DFT results

| compound | symmetry | system | method | remark | result |
|---|---|---|---|---|---|
| monoclinic Al5Ni2Ti | P2/m, #10 | - | rMS-RPBEl | - | volume 14 Å³/atom |
| monoclinic Co6Hf4InMg3 | Pm, #6 | - | r2SCAN | - | formation energy 0.0 eV/atom |
| SbInF6 | R-3 | - | LDA | - | calculated band gap 3.0 eV |
| orthorhombic MoS3 | Imma, #74 | - | LDA | - | density of states within about 0.2 eV of the Fermi level 0.650 states/eV per atom |
| Sc3Co2Al4 | P-6 | no spin | TPSS | doubtful: it includes the strain energy of another functional's geometry | energy relative to the ferromagnetic start 27.53 meV per Co atom |
| tetragonal Ge2Ru3Zn | P4/mmm, #123 | pressurized to 9 GPa | SOGGA11 | - | density of states within about 0.2 eV of the Fermi level 0.693 states/eV per atom |
| tetragonal Co2P2Y | P4/nmm, #129 | - | PBEsol | - | magnetic moment 0.1 μB/atom |
| monoclinic Hg3Mn2Se2Te3 | C2/m, #12 | - | r2SCAN | - | density of states within about 0.2 eV of the Fermi level 0.308 states/eV per atom; spin polarisation near the Fermi level 32.62 %; largest spin moment on one atom 3.634 μB |